Simulation summary

SrZnSi2O6 [R-3] / MACE-MPA-0 (machine-learned potential) / bulk modulus K: 124 GPa
Cu3SbTe4 [Pmm2], Aem2 ordering / PET-OMat-S (machine-learned potential) / bulk modulus K: 48 GPa
TaPt2Ni [I-4m2] / DFT-r2SCAN / bulk modulus K: 271 GPa
IrRh3 [Pm-3m] / DFT-r2SCAN / bulk modulus K: 308 GPa
LaWO4 [I41/a] / PET-MAD-S 1.6 (machine-learned potential) / bulk modulus K: 135 GPa
HfSeH2 [R3m] / DFT-r2SCAN / bulk modulus K: 114 GPa
Ba2ZrSnO6 [P4/mmm] / DFT-PBEsol / bulk modulus K: 158 GPa
Zr2Ti2Zn [Cmmm] / PET-OMat-S (machine-learned potential) / bulk modulus K: 90 GPa